Compound  System  Theory  Remark  Energy of the transition state less that on the clean surface, both relative to the gas [eV]
elementary step Ru(acac)2(CO)$_2$(ads) → Ru(acac)(CO)$_2$(ads) + acac(ads) on CH$_3$-precovered Ru(0001) (5.0 CH$_3$/nm²)  1.59 nm² cell, acac: acetylacetonate  rev-vdW-DF2  this method missed its lab check on clean surfaces' barriers; the clean surface's value is doubtful  2.07